Computed values

Q: What does HSE06 hybrid DFT give for W incorporated on the Nb sublattice (W_Nb) in trigonal niobium gallium fluoride (NbGaF6) [P312] (1 in every 6 substituted)?
A: The calculated largest energy gap near the Fermi level is 2.120 eV, the calculated HOMO-LUMO gap is 1.204 eV, the total magnetic moment per cell is 1 μB and the largest on-site spin moment is 0.821 μB.